Calculated properties

According to ωB97X-D3(BJ), the pre-reaction complex of the gas-phase ligand exchange CoCl2 + SiH2I2 → CoClI + SiH2ClI (S = 3/2) has a Co-Cl bond length (bond that breaks during the reaction) of 2.17 Å, a Mayer bond index of the Co-Cl bond that the reaction cleaves of 0.90, a Si-I bond length (bond that breaks during the reaction) of 2.43 Å, a Mayer bond index of the Si-I bond that the reaction cleaves of 1.08, a distance between the Co and I atoms that become bonded in the reaction of 2.79 Å and a Mayer bond order (MBO) of the Co–I bond created during the reaction of 0.37.